## gaseous SiFCl2, name: dichlorofluorosilyl radical
binary-encounter-Bethe (BEB) theory on G0W0 levels//ωB97X-D3(BJ) results
remark: not checked against measurements
rate coefficient for ionization by electron impact (Maxwell–Boltzmann distribution, k_BT_e = 2 eV): 1.6e-16 m³/s
rate coefficient for ionization by electron impact (Maxwell–Boltzmann distribution, k_BT_e = 3 eV): 1.6e-15 m³/s
rate coefficient for ionization by electron impact (Maxwell–Boltzmann distribution, k_BT_e = 5 eV): 1.2e-14 m³/s
rate coefficient for ionization by electron impact (Maxwell–Boltzmann distribution, k_BT_e = 10 eV): 6.6e-14 m³/s

## α-cristobalite SiO2(101) with 4.9 single silanols per nm², band of the Si-O stretch of OH bonded to Si (mixed with the motion of the slab's own bonds; the higher in wavenumber of 2 such; 2 modes per cell) at the reacting site after the step O-Hf(C5H5)(OH)2* + H2O → O-Hf(OH)3* + CpH (earlier: HfCp(NMe2)3 binds at O-H and loses NMe2 as HNMe2, then H2O replaces the grafted group's NMe2 with OH, releasing HNMe2 (twice)), 1.6 nm² cell
PBEsol results
remark: not checked against measurements; the product may have lower forms; rough, from few k-points
sum of the two in-plane components of the infrared intensity per cell: 140 km/mol

## wurtzite GaN, Fe–Ge defect pair (Fe(Ga)–Ge(Ga)), charge +1, spin 5/2, about Cs symmetry, nucleus: Ga with 4 N at 1.93 to 1.99 Å, 3.18 Å from the atom with the most spin, mean of 2 alike
HSE06 results
remark: the isotropic part lacks core polarization
⁶⁹Ga isotropic hyperfine coupling: 6.86 MHz
⁶⁹Ga anisotropic hyperfine parameter b (A∥ = a + 2b): 1.05 MHz

## InAl3P4 in P-43m, Nb on In's site, an ordered alloy
r²SCAN results
remark: the spin is unsure
N_unpaired (q = +2): 0.0
N_unpaired (q = +1): 1
N_unpaired (q = 0): 2
Nb local moment for q = +1 (PAW sphere): 0.71 Bohr magnetons
Nb local moment for q = 0 (PAW sphere): 1.32 Bohr magnetons

## 6-atom Mn cluster on bare C54 TiSi2, (001) face, most stable isomer lying flat on the surface
r2SCAN+rVV10 results
remark: the thin slab distorts; the surface is metastable, as it has a lower form
shortest Mn-Mn internuclear distance in the cluster: 2.83 Å
d_min(Si_surf): 2.42 Å
Q_Bader of the cluster: 0.66 e
cluster-projected net spin moment, Hirshfeld scheme: 24.2 Bohr magnetons
binding energy of the cluster to the surface, relative to the free cluster in the same frozen geometry (positive if bound): 13.05 eV

## indium and yttrium co-doped AlN, rocksalt phase, at 4.17% and 4.17% of the cation sites, respectively, cell and ions relaxed to zero stress, single Al44In2Y2N48 SQS cell
r2SCAN+rVV10 results
Bader charge of Al (average): 2.54 e
Bader charge of Y (average): 1.97 e
Bader charge of In (average): 1.74 e
Bader charge of N (average): -2.48 e

## Ru diffusion along the coincidence interface of Mo(001) with TiN(001), 8:9 surface unit cells, twist angle 45°, in-plane strain in TiN of -0.7% and -0.7%
r²SCAN results
remark: this method missed its lab check; an idealized interface
energy difference between substitutional Ru and the most stable state of Ru there: 0.00 eV
ΔE(Ru_Mo–V_Mo) vs. the lowest-energy Ru configuration there: 0.72 eV
energy of the Ru interstitial/interstitialcy relative to the lowest-energy Ru configuration there: 2.50 eV

## amorphous Ga-Zn mixed oxide with a molar Ga-to-Zn ratio of 1:2, Zn atom (bonded to 4 O at 1.87 to 2.07 Å), quenched, defect-free, sample ID 7
r²SCAN results
remark: such values missed their lab check; a learned potential made the glass; the sign means little, as η is near 1
⁶⁷Zn quadrupolar coupling constant C_Q: 20.1 MHz
electric-field-gradient (EFG) asymmetry η: 0.96

## As replacing In near the interface of HfO2 on In-terminated InAs(001), 3.5 Å into the InAs from interface 2, the lower cation-terminated (001) face of InAs against HfO2, at a site bonded to 4 As
HSE06 results
remark: one site in one model; one charge is only metastable; this method missed its lab check; includes rebonding
ΔQ = (Σ m_i ΔR_i²)^½ between charge states +2 and 0: 22.3 amu^½ Å

## intermediate in the aqueous cleavage of the Si-O bond of Si(CH3)2-O in the ring Si(CH3)2O(SiH2O)3 (a cluster model of a low-k organosilicate) by HF2⁻, 3 further explicit waters, etchant at 1 mol/L, associative path; at this point: adduct
B3LYP-D4/C-PCM results
distance between the central Si and the leaving O: 1.772 Å
silicon–fluorine distance in the new bond: 1.984 Å
angle θ between the newly formed bond and the bond to the leaving group (LG): 176 degrees

## Si (Fd-3m) with S on 3.12% of the Si sites (1.5×10²¹ cm⁻³), periodic array of neutral dopants, at the undoped r2SCAN lattice, no spin-orbit coupling
HSE06 on r2SCAN geometries results
remark: not checked against measurements; a negative gap means that bands overlap; its carriers are neither clearly free nor bound
calculated gap between occupied and unoccupied bands of the doped supercell at the sampled k-points: -0.027 eV

## amorphous InGaZnO_x (In/Ga/Zn molar ratio 3/2/1), Ga atom (bonded to 4 O; 3.77 Å from the defect) at an O vacancy holding one H (charge +1; as H on metal; the missing O was bonded to 2 In and 1 Ga; nearest metals Ga at 1.8 Å, In at 2.2 Å, In at 2.3 Å, In at 3.6 Å and Ga at 3.7 Å)
r²SCAN results
remark: such values missed their lab check; a learned potential made the glass
C_Q(⁷¹Ga): 6.2 MHz
electric-field-gradient (EFG) asymmetry η: 0.77

## O vacancy whose neighbors include 2 N in place of 2 O, near the interface of a-Al2O3 on a-InGaZnO4, in the amorphous Al2O3, 0.4 Å away from interface 2
HSE06 results
remark: one site in one model; involves a charge at which two N have bonded as N2 or its anion; includes a wider rearrangement of the stack; an unsure charge correction; this method missed its lab check
E_t − E_v (+6/+5), a-InGaZnO4: 1.97 eV
E_t − E_v (+5/+3), a-InGaZnO4: 2.06 eV

## A-La2O3, C incorporated on the O sublattice, μ_tot(q = 0) = 2 μB, μ_tot(q = -1) = 1 μB
HISS results
remark: this method missed its lab check
trap level E_t − E_v (0/-1): 3.70 eV
trap depth E_c − E_t (0/-1): 2.19 eV

## ZrSi2 in Cmcm, Ru incorporated on the Zr sublattice
optB86b-vdW on r2SCAN geometries results
remark: not checked against measurements
dissolution energy of Ru with elemental bulk Ru and Zr as reference states: 2.68 eV

## interstitial oxygen near the interface between HfSiO4 and Si(001), 0.8 Å into the amorphous HfSiO4 from interface 2, the lower (001) face of Si against HfSiO4, bonded to 2 Hf at charge 0, bonded to 1 Hf + 1 Si at charge -2, Fermi level at the VBM of Si, against O2 molecules
HISS results
remark: one site in one model; the defect moves or rebonds away from this site; its depth differs with its charge; not checked against measurements
defect formation energy in charge state -2: -1.17 eV